wurtzite GaN, As–Mn defect pair (As(N)–Mn(Ga)), charge 0, spin 2, about C3v symmetry, nucleus: N with 3 Ga at 1.92 to 1.93 Å and 1 Mn at 1.99 Å, 1.99 Å from the atom with the most spin, mean of 3 alike by DFT-HSE06 => ¹⁴N isotropic hyperfine coupling constant 0.20 MHz, dipolar hyperfine coupling T of ¹⁴N (A∥ = A_iso + 2T) -0.37 MHz, ¹⁴N nuclear quadrupole coupling constant -1.20 MHz, asymmetry of the EFG tensor 0.29, Voronoi atomic spin population ρ 0.041 electrons, p-projected spin magnetization within the atom's PAW sphere 0.005 electrons
non-crystalline Ga-Zn oxide of metal composition Ga:Zn = 1:1, O atom (bonded to 1 Ga and 2 Zn at 1.82 to 1.92 Å), quenched sample no. 5, free of defects by HSE06 on r2SCAN geometries (remark: such values missed their lab check; a learned potential made the glass) => oxygen-17 quadrupolar coupling C_Q 5.43 MHz
gaseous SeH(OSiMe3), name: hydrido(trimethylsiloxo)selenium by binary-encounter-Bethe (BEB) theory on Hartree-Fock orbitals with an ωB97M-V threshold (remark: this method missed its lab check) => maximum total electron-impact ionization cross section 17.1 Å²
gaseous W(CH3)Br4 by ωB97M-V//ωB97X-D3(BJ) => spin multiplicity of the ground state 2
a shorted capacitor of wurtzite Ga0.67Sc0.33N (0001) between N-ended HfN(111) electrodes, 8 cation planes thick, ordered alloy with zigzag chains of the rarer cation, rock-salt HfN strained to fit the film, abrupt single-domain model, at the interface that the polarization points away from by r2SCAN+rVV10 (remark: not checked against measurements; an electrode reconstructed) => interlayer spacing between the last cation layer of the film and the first electrode layer 3.33 angstrom, buckling of the interfacial electrode plane 0.21 angstrom, net Bader charge on the half of the electrode adjacent to the interface 3.43 e/nm², mean N Bader charge (outermost N sites of the film) -1.70 e, max. height of film N above the film's terminating cation layer 0.73 angstrom
hydroxylated m-ZrO₂(1̄11), 4.5 bridging OH groups per nm², ordered monolayer of the aminosilane C10H17NSi (O-H* + R-SiMe2(NMe2) → O-SiMe2R* + HNMe2, R = phenyl), molecules packed at 2.25 per nm², 1 to a cell by rev-vdW-DF2 => mean number of surface anchoring bonds 1 per molecule, length of the bond between the molecule's silicon atom and the surface oxygen atom 1.67 angstrom
Pd(111) (clean surface), N atom (in C2H6N; bonded to 2 C, and to 2 Pd of the surface) of the adsorbed product of the step Ti(NMe2)4 → Ti(NMe2)3* + NMe2*, surface concentration Γ = 0.95 nm⁻² by r2SCAN+rVV10 (remark: the product may have lower forms) => bond length d(N-C) 1.46 angstrom, shortest adsorbate–surface N–Pd distance 2.07 angstrom, length of the longest bond from nitrogen to surface palladium 2.19 angstrom, height above the topmost non-hydrogen atom of the adsorbate-free surface 1.8 angstrom
self-trapped holes (a peroxide at charge +2) in amorphous In-Ga oxide (In:Ga = 1:5), on atoms within a few Å of an O at the valence-band top, with original O–Ga bond lengths of 1.77 and 1.78 Å by DD-PBE0 (remark: a learned potential made the glass; not checked against measurements, and a related check on crystals missed; one site in one model) => (0/+2) thermodynamic transition level below the conduction band edge 2.53 eV, (0/+2) thermodynamic transition level above the valence band edge 1.77 eV